Task: estimate the DFT-r2SCAN result for W3MoSe2S6 [P3m1].
Answer: refractive index for light polarized perpendicular to the c axis 3.750 and n_c 2.408